First-principles data

When CsTlSe (C2/m) is calculated with r²SCAN, the ε_s is 10.
When tetragonal AlZn₂AgS₄ (I-42m, No. 121) is calculated with GGA-PBEsol, the ε_s is 9.
When Ca2AuO2Br (R-3m) is calculated with GGA-PBEsol, the ε_s is 9.
We ran r²SCAN on trigonal IrCsSe₂ (P-3m1, No. 164) and found that its ε_s is 11.
When monoclinic SnInAl₃O₈ (Cm, No. 8) is calculated with r²SCAN, the ε_s is 9.
When orthorhombic TiHfAl₄O₁₀ (Amm2, No. 38) is calculated with r2SCAN+D3(BJ), the ε_s is 18.
When Cu2InScSe3S (P1) is calculated with GGA-PBEsol (remark: doubtful), the ε_s is 13.
We ran GGA-PBEsol on zinc-blende beryllium monoxide and found that its ε_s is 7. In experiments on BeO (P63mc), the static permittivity is 6.4 (298 K, at 10 GHz).
When monoclinic GaCuAg₂F₆ (C2/m, No. 12) is calculated with r2SCAN+D4, the ε_s is 7.
When AlGaP2 (Pmn21) is calculated with r²SCAN, the ε_s is 10.
When Ca4AsSeSCl (I-4m2) (+1% uniaxial strain along [100], other dimensions held) is calculated with r²SCAN, the ε_s is 12.
We ran DFT-LDA on Na2SeS (P63mc) (remark: doubtful) and found that its ε_s is 9.